When the Ag_Si substitutional defect at the coincidence-site-lattice interface of Si-terminated CoSi2(111) with β-phase Si3N4(0001) (substituting for Si 2.3 Å from the interface plane, one solute atom per 0.49 nm², matched at 4:1 surface cells, rotated by 0°, Si3N4 strained by -1.2% and -1.2%) is calculated with r²SCAN (remark: not checked against measurements; an idealized interface, with no sites tried inside the Si3N4; depends on the coverage, as the cell is narrow), the bulk-to-segregation-site energy difference for the solute, substitutional in bulk CoSi2 as reference (negative = exothermic segregation) is -0.56 eV.
When Hf_Mg-doped MgZnO2 (Pmc21) at 12.5% site fraction, 2.6×10²¹ Hf/cm³ (ordered alloy, periodic array of neutral dopants, at the undoped r2SCAN lattice, a competing form, site symmetry m) is calculated with r²SCAN (remark: not checked against measurements), the energy relative to the preferred form with site symmetry m is 0.30 eV, the mean Hf nearest-neighbour bond length is 1.961 Å, the d_min(Hf–NN) is 1.959 Å, the largest first-shell Hf–neighbor separation is 1.962 Å and the off-centre displacement of hafnium is 0.09 Å.
When an Al atom (bonded to O and 2 C, and to O of the surface) of intact adsorbed AlMe2(OiPr) on hydroxyl-covered monoclinic ZrO2(-111) with a bridging OH density of 4.5 × 10¹⁴ cm⁻² (coverage = 0.75/nm2) is calculated with r2SCAN ΔSCF on r2SCAN+rVV10 geometries (remark: its lab check passed, but had no case like this; its calibration, in a metal, may not carry over; a bond of the surface opens), the BE(Al 2p3/2) relative to E_vac of the surface prior to adsorption (single-line experimental calibration) is 77.85 eV.
We ran ωB97M-V/SMD//B3LYP-D4 on aqueous-phase Si–H bond scission in SiH3-H by water (aided by NH3) (with 3 extra explicit water molecules and 1 M etchant, via an associative route) (remark: this method missed its lab check) and found that its electronic energy ΔE of the prereaction complex referenced to the free reactants is -14.4 kJ mol⁻¹, its ΔE_elec of TS1 (Si–O formation, H transfer) vs. separated reactants is 28.3 kJ mol⁻¹, its E_el(INT1, adduct) − E_el(separated reactants) is 17.7 kJ mol⁻¹, its INT2 electronic energy relative to infinitely separated reactants (bond broken, new substituent on the central atom) is 37.8 kJ mol⁻¹, its electronic energy of TS3 (H transfer) relative to the separated reactants is 39.8 kJ mol⁻¹ and its electronic energy of the post-reaction complex with respect to the separated reactants is -60.1 kJ mol⁻¹.
We ran G0W0@ωB97X-D3(BJ)//ωB97X-D3(BJ) on gaseous TiCp(OMe) (name: (cyclopentadienyl)(methoxo)titanium) (remark: not checked against measurements) and found that its binding energy of occupied level 7, counted from the highest, with levels of like energy grouped is 13.8 eV, its binding energy of occupied level 8, counted from the highest, with levels of like energy grouped is 14.7 eV, its binding energy of occupied level 9, counted from the highest, with levels of like energy grouped is 14.9 eV, its binding energy of occupied level 10, counted from the highest, with levels of like energy grouped is 17.6 eV, its binding energy of occupied level 11, counted from the highest, with levels of like energy grouped is 18.0 eV and its binding energy of occupied level 12, counted from the highest, with levels of like energy grouped is 21.4 eV.
We ran HSE06 + transition-state theory with a kT/h prefactor on a Si dangling bond (backed by three O) near the interface of SiO2 on Si0.5Ge0.5(001) strained to Si (3.6 Å into the amorphous SiO2 from interface 2, total charge 0, reaction: Si-H + HCl → Si-Cl + H2) (remark: one path at one site in one model; not checked against measurements) and found that its decadic logarithm of the forward rate constant in 1/s, corrected for zero-point energy, at 125 °C is -7.1 and its decadic logarithm of the forward rate constant in 1/s, corrected for zero-point energy, at 400 °C is 1.3.
We ran r2SCAN with HSE06 band edges + a polaron self-interaction correction on Bi on Ba's site in rhombohedral BaTiO3 (space group R3m) (remark: such peaks were too low in GaN) and found that its PL peak position for radiative hole capture by the 0 charge state is 3.00 eV.
We ran rev-vdW-DF2 on the reaction Ir(MeCp)(cod)* → Ir(cyclo[CCH2CH2CHCHCH2CH2CH])(MeCp)* + H* on Ir(211) (cod: 1,5-cyclooctadiene) (remark: this method missed its lab check; an adsorbate's ring lies on the surface, and has nearly left its metal) and found that its activation barrier relative to the adsorbed reactant is 0.33 eV.
We ran ωB97M(2) with measured sublimation enthalpies on the deposition of solid Rh from one Rh(CH2CHCH2)(CO)2(g) and 21/4 O2(g), releasing 5 CO2(g) and 5/2 H2O(g) (remark: the same calculation in ωB97M-V missed its lab check) and found that its enthalpy of reaction at 298 K is -23.99 eV.
When an In atom (bonded to 4 O; to 5 O without the defect; 2.40 Å from the defect) at an O vacancy holding one H (charge +1; as H on metal; the missing O was bonded to 2 In and 2 Zn; nearest metals Zn at 1.9 Å, In at 2.2 Å, In at 2.4 Å, Zn at 2.7 Å and Zn at 3.6 Å) in amorphous In-Zn-O with In:Zn = 1:5 is calculated with r²SCAN (remark: not checked against measurements; a learned potential made the glass; without the cell's charged background, about 0.2 eV higher per unit of positive charge; with the core hole its sign may differ), the In 1s XPS binding energy shift (initial-state approximation) referenced to the mean of all In sites in the defect-free film is 0.53 eV and the initial-state In 1s core-level binding energy shift relative to the same atom in the defect-free structure is 0.33 eV.
We ran DD-RSH-CAM on a P-on-Be substitution in bromellite (beryllium oxide) and found that its nearest-neighbor P-Be distance (charge state -5) is 2.09 Å and its P displacement from the ideal lattice site, charge state -5 is 0.45 Å.
We ran ωB97M-V//ωB97X-D3(BJ) on the gas-phase conversion of SiH2I2 to SiHI2SiCl3 via silylation by Si2Cl6 with release of SiHCl3 and found that its Eckart tunnelling factor κ at 100 °C for the highest TS is 1, its Eckart tunnelling factor κ at 200 °C for the highest TS is 1, its Eckart tunnelling factor κ at 300 °C for the highest TS is 1 and its Eckart tunnelling factor κ at 400 °C for the highest TS is 1.
We ran harmonic transition-state theory on rev-vdW-DF2 on adsorbed Ru(CO)4 splitting into adsorbed Ru(CO)3 and adsorbed CO on the Al-terminated (100) facet of RuAl, precovered with 1.9 CH3CH(CH2)CH3 nm⁻² (slab area 1.07 × 10⁻¹⁴ cm² per cell) (remark: this method missed its lab check on clean surfaces' barriers; may be too fast, as any rise to the separated fragments isn't counted) and found that its log10 of the reactive uptake coefficient at 300 °C, excluding site blocking by the layer is 0.0.
When a Rh-on-La substitution in rhombohedral lanthanum aluminate (space group R-3c) is calculated with DD-RSH-CAM, the nearest-neighbor Rh-O distance (charge state +4) is 1.74 Å, the Rh displacement from the ideal lattice site, charge state +4 is 0.92 Å, the nearest-neighbor Rh-O distance (charge state +3) is 1.78 Å, the Rh displacement from the ideal lattice site, charge state +3 is 0.91 Å, the nearest-neighbor Rh-O distance (charge state +2) is 1.77 Å and the Rh displacement from the ideal lattice site, charge state +2 is 0.91 Å.
We ran HSE06 on r2SCAN geometries on a Zn atom (bonded to 4 O; 3.52 Å from the defect) at interstitial H (charge -1; as H on metal; nearest metals In at 1.8 Å, Zn at 2.1 Å, Ga at 2.7 Å, Zn at 3.1 Å and Ga at 3.5 Å) in amorphous 3:2:1 indium-gallium-zinc oxide (remark: such values missed their lab check; a learned potential made the glass; usually not the lowest form at this charge) and found that its ⁶⁷Zn quadrupolar coupling constant C_Q is 23.9 MHz.
We ran optB86b-vdW on r2SCAN geometries on vacancy-mediated migration of Ge in Al3 Ru2 (space group I4/mmm) (Al-site substitutional–vacancy pair, vacancy also on the Al site) (remark: the same calculation in r2SCAN missed its lab check; an upper bound) and found that its activation energy of diffusion at a fixed vacancy concentration is 0.74 eV.
When an adatom of H on free-standing monolayer TiS3 is calculated with HSE (remark: depends on the cell's size; the same atoms are lower as another defect; not checked against measurements), the formation energy of the neutral defect relative to gas-phase H2 is 0.90 eV.
We ran DD-PBE0 on HSE06 geometries on Ge on Al's site next to Y on Al's site in wurtzite AlN (space group P63mc) (charge 0, spin 1/2, about C1 symmetry, nucleus: N with 2 Al at 1.83 to 1.84 Å, 1 Ge at 1.91 Å and 1 Y at 2.19 Å, 1.91 Å from the atom with the most spin) (remark: this charge is never the stable one) and found that its isotropic ¹⁴N hfcc is 44.6 MHz, its ¹⁴N dipolar HFCC A_dip (A∥ = A_iso + 2A_dip) is 6.01 MHz and its Voronoi spin population of the atom is 0.126 electrons.
When thermal ALD of ZrAl3 on Al-terminated D023-ZrAl3(110) from Zr(N(CH3)2)4, then Al(CH3)3 (doses: 10 Pa for 2 s then 100 Pa for 10 s, with 5 s purges) is calculated with a mean-field microkinetic model on rev-vdW-DF2 (worse than guessing on published processes) (remark: this model missed its lab check; growth from the precursor alone may be false; the model has no sink for the precursor's carbon, so any that stays limits growth; saturation is unsure, as dense layers rebuild the surface; no growth of ZrAl3, with solid C favoured; that may be false, as this functional puts deposition too far uphill), the net number of Al atoms deposited per unit area per cycle at 200 °C is 0.00 atoms/nm² and the net number of Zr atoms deposited per unit area per cycle at 200 °C is 0.00 atoms/nm².
We ran r2SCAN+rVV10 on a slab model of the monoclinic ZrO2 (001) surface (P21/c, free-standing, 6 cation layers) (2×1 lateral cell (54 Å²), no adsorbates, 2 substitutional Lu at Zr sites and 1 V_O, dopants in the subsurface cation layer) (remark: not checked against measurements; includes a move of the O vacancy to the surface) and found that its mean doping-induced bond-vector change in cation layer 1 from the dopant-side face is 0.41 Å, its mean doping-induced bond-vector change in cation layer 2 from the dopant-side face is 0.28 Å, its mean doping-induced bond-vector change in cation layer 3 from the dopant-side face is 0.05 Å, its mean doping-induced bond-vector change in cation layer 4 from the dopant-side face is 0.02 Å, its mean doping-induced bond-vector change in cation layer 5 from the dopant-side face is 0.01 Å and its mean doping-induced bond-vector change in cation layer 6 from the dopant-side face is 0.01 Å.
When Mg substituting for Al at the Σ3 (111)[1-10] symmetric tilt grain boundary in IrAl with the CsCl structure (Γ = 1/0.62 atoms/nm²) is calculated with RPBE (remark: not checked against measurements; the fracture surfaces are metastable), the Rice-Wang change in work of separation per solute atom, solute at its most stable site on either fracture surface (negative if embrittling) is 0.18 eV.
When reacted COS (split into CO (on W) and S (on W)) on pristine W(110) (coverage = 0.88/nm2) is calculated with r2SCAN on r2SCAN+rVV10 geometries (remark: other products may be lower), the surface work function in the presence of the adsorbate is 4.95 eV.
We ran DD-r2SCAN + one-dimensional multiphonon theory with HSE06 coupling on a Ni-on-Si substitution in disilicon dinitride oxide (Si2N2O) (space group Cmc2_1) (total magnetic moment 5 μB for q = +1 and 4 μB for q = 0) (remark: the spin is unsure; from an extrapolated curve; near or past the s-wave limit, so it only shows fast capture; such values missed their lab check badly, and real capture can be far faster) and found that its hole-capture cross section of the 0 charge state at room temperature, direct multiphonon process is 1.4e-14 cm².
We ran HSE on a Si antisite on the Hf site adjacent to a Hf vacancy in zircon-type hafnium silicate (ground-state configuration in each charge state) (remark: the supercell may bias an open shell's anisotropy; not checked against measurements) and found that its P_min (q = 0), lowest principal value of the elastic dipole tensor P_ij (P > 0 for expansion) is -0.7 eV, its intermediate eigenvalue of the elastic dipole tensor in charge state 0 (positive for lattice expansion) is 10.0 eV and its largest principal value of the elastic dipole tensor in charge state 0 (positive for lattice expansion) is 22.3 eV.
We ran PBEsol on HSE06 geometries on Ru on Zn's site in wurtzite ZnO (space group P63mc) (charge 0, spin 2, about Cs symmetry, nucleus: O with 4 Zn at 1.96 to 1.98 Å, 5.0 Å from the atom with the most spin, mean of 4 alike) (remark: the sign means little, as η is near 1) and found that its nuclear quadrupole coupling constant of ¹⁷O is 0.21 MHz.
We ran r2SCAN+rVV10 on the anatase polymorph of TiO2 with substitution of 1 Ti by W and 2 O by N in every 16 formula units (unstressed, most stable arrangement identified, Pm space group) (remark: not checked against measurements) and found that its ⟨Ti–X⟩ bond length is 1.949 Å, its effective coordination number (ECN) of titanium is 5.9, its ⟨W–X⟩ bond length is 1.907 Å and its effective coordination number (ECN) of tungsten is 5.1.
We ran spin-polarized r2SCAN+rVV10 on geometries relaxed without spin on the short-circuited TiN(111)/Pca2_1-Hf0.5Zr0.5O2(001)/TiN(111) heterostructure with each electrode terminated by its Ti plane (8 cation planes thick, ordered alloy, rock-salt TiN strained to fit the film, abrupt single-domain model, polarization counted from cubic fluorite, with 1/2 O removed and 1/2 F added for each outermost cation at its top interface, at the top electrode) (remark: the same calculation in r2SCAN+rVV10 missed its lab check; includes any change in the interface's bonding) and found that its n-type Schottky barrier for P away from the electrode relative to P toward it is 0.16 eV.
We ran PBEsol on HSE06 geometries on S on O's site next to interstitial Cu in monoclinic HfO2 (space group P21/c) (charge 0, spin 1/2, on the O site with 3 Hf at a mean 2.08 Å, about C1 symmetry, nucleus: O with 4 Hf at 2.10 to 2.26 Å and 1 Cu at 2.31 Å, 2.31 Å from the atom with the most spin) (remark: this charge is never the stable one) and found that its isotropic ¹⁷O hyperfine constant A_iso is -49.3 MHz, its anisotropic ¹⁷O hyperfine coupling constant b (A∥ = a + 2b) is -10.7 MHz, its nuclear quadrupole coupling constant of ¹⁷O is 1.34 MHz and its Voronoi spin population of the atom is 0.081 electrons.
When an isolated Fe adatom at the A step of stepped Hf(0001) (square microfacet) is calculated with RPBE (remark: functionals disagree on its spin; the slab's magnetism may be an artefact), the step-foot site energy referenced to the terrace is -0.848 eV.
When an O atom (bonded to 3 In and 1 Ga at 2.00 to 2.37 Å) in amorphous In-Ga-Zn oxide (In:Ga:Zn = 2:3:1) (defect-free, quenched sample 6) is calculated with LAK on r2SCAN geometries (remark: such values missed their lab check; a learned potential made the glass), the ¹⁷O QCC (C_Q) is 2.36 MHz.
When a P-on-Zn substitution in zinc-blende ZnSe (charge state +1) is calculated with GGA-PBEsol (remark: from a small supercell, whose images affect the defect strongly), the P self-force constant (same in all directions) is 6.3 eV/Å².
We ran r2SCAN+rVV10 on a surface Co atom (bonded to 9 Co, and to Cl and Sn of the adsorbate; 0.1 Å above the adsorbate-free surface's top heavy atom) beside reacted SnCl4 (split into Sn (on Co) and 4 × Cl (on Co)) on bare Co(0001) (coverage 1.19 per nm²) (remark: other products may be lower) and found that its min. Co-Co bond distance is 2.41 Å, its largest bond length d(Co–Co) is 2.55 Å, its distance from surface Co to the bonded Cl atom of the adsorbate is 2.40 Å and its distance from surface Co to the bonded Sn atom of the adsorbate is 2.78 Å.